First-principles data

reaction InH2(PH3)(g) → InH2(g) + PH3(g) / B2GP-PLYP-D3(BJ)//ωB97X-D3(BJ) (remark: not checked against measurements) / BDE(0 K): 0.38 eV
Te-doped GaAs (F-43m, 6.9×10²⁰ cm⁻³, 3.12% of As sites substituted), periodic neutral impurities, r2SCAN lattice of the undoped host, spin-orbit coupling neglected / r2SCAN (remark: not checked against measurements) / doped-to-undoped band velocity ratio at the Fermi surface, corrected for supercell band folding: 1 / Bloch spectral weight of the unfolded band at the Fermi level EF: 98 % / Te character of the band at the Fermi surface: 1.8 % / fraction of the band on the replaced host atom prior to doping, at the Fermi surface: 1.2 %
the reaction NH3* → NH2* + H* on Al-terminated Al3Ta(110) / r2SCAN+rVV10//rev-vdW-DF2 (remark: the same calculation in rev-vdW-DF2 missed its lab check) / intrinsic activation energy of the surface step, from the adsorbed reactant: 1.27 eV / energy of the activated complex relative to the reactant in the gas phase: 0.31 eV
amorphous WO3 with 4.1 OH/nm² (model of the native oxide on W), tetrakis(dimethylamido)hafnium adsorbed, slab cell with a surface area of 1.46 nm² / rev-vdW-DF2//r2SCAN+rVV10 (remark: not checked against measurements; one patch of a glass that a learned potential made) / energy of molecular adsorption, with negative values meaning bound: -1.63 eV